Task: estimate the PET-OMAD-S (machine-learned potential) result for CrB (Cmcm) (remark: without LO-TO splitting).
Answer: highest-frequency Γ mode without LO–TO splitting 823 cm-1

Q: What does r2SCAN meta-GGA give for BaNiSn3 (I4mm) ((001) in-plane biaxial strain of -2%) (remark: without LO-TO splitting)?
A: The highest-frequency Γ mode without LO–TO splitting is 196 cm-1.

Task: estimate the DFT (PBEsol) result for MoWSe6 (P4/n) (remark: doubtful: it relaxed to a cell whose proportions differ from the given one's by over 8%; without LO-TO splitting).
Answer: highest-frequency Γ mode without LO–TO splitting 374 cm-1

Q: What does DFT (PBEsol) give for Ti4TaCo3 (P4/mmm) (remark: without LO-TO splitting)?
A: The highest-frequency Γ mode without LO–TO splitting is 323 cm-1.

Task: estimate the HSE06 hybrid DFT result for Ag5Zn (Pmmm) (remark: without LO-TO splitting).
Answer: highest-frequency Γ mode without LO–TO splitting 158 cm-1

Task: estimate the r2SCAN+D3(BJ) result for In3GaSe3S (R3m) (shear strain of +1.5% between the [1-100] and [0001] directions) (remark: without LO-TO splitting).
Answer: highest-frequency Γ mode without LO–TO splitting 278 cm-1

Task: estimate the r2SCAN meta-GGA result for TiNbC2 (R3m) (remark: without LO-TO splitting).
Answer: highest-frequency Γ mode without LO–TO splitting 711 cm-1

Task: estimate the r2SCAN meta-GGA result for chalcopyrite BeSiN2 (external pressure of 10 GPa) (remark: without LO-TO splitting).
Answer: highest-frequency Γ mode without LO–TO splitting 939 cm-1